clean a-Al2O3 slab, surface Al atom (bonded to 3 O, and to O of the adsorbate; 0.1 Å below the adsorbate-free surface's top heavy atom) beside reacted acetic acid (split into C2H3O2 (on Al) and H (on O)), coverage 0.90 per nm² / PBEsol ΔSCF on r2SCAN+rVV10 geometries (remark: one small patch, and a learned potential made the glass; other products may be lower) / Al 2p3/2 core-level shift with respect to the substrate line: -0.13 eV
AlN(0001) slab with three F adatoms per four first-layer Al atoms, surface Al atom (bonded to 3 N, and to O of the adsorbate; 1.7 Å below the adsorbate-free surface's top heavy atom) beside intact adsorbed MeOH, coverage 1.00 per nm² / r2SCAN ΔSCF on r2SCAN+rVV10 geometries (remark: its lab check passed, but had no case like this; the slab has an unscreened polarization field; the slab's own field lowers the top's lines by roughly 0.55 eV against the substrate's; a bond of the surface opens) / Al 2p3/2 core-level shift with respect to the substrate line: 0.34 eV / Al 2p3/2 XPS shift due to initial-state effects, measured from the substrate's own peak: 0.06 eV